First-principles data

DFT (PBEsol) predicts that tetragonal Ca₂NbO₆Sc [No. 123] (at the lattice parameters of Sr₂ScNbO₆) has an average nearest-neighbor distance of 2.115 Å and a mean distance between the calcium site and the 12 closest atoms of 2.867 Å.
DFT (r2SCAN) predicts that cubic sodium tetrathioarsenate [No. 217] (at the lattice parameters of Na₃SbS₄) has an average nearest-neighbor distance of 2.462 Å and a mean distance between the arsenic site and the 4 closest atoms of 2.183 Å.
DFT (PBEsol) gives Sn5SSe2Te2 [Imm2] (on the lattice of Ge5SSe2Te2) an average nearest-neighbor distance of 2.803 Å and a mean distance between the tin site and the 6 closest atoms of 2.860 Å.
DFT (PBE) predicts that monoclinic MgO₂Zn [No. 6] (-2.25% biaxial strain parallel to (001), zero out-of-plane strain) has an average nearest-neighbor distance of 1.960 Å, a shortest Mg nearest-neighbour distance of 1.948 Å and a longest Mg bond length in the first coordination shell of 1.973 Å.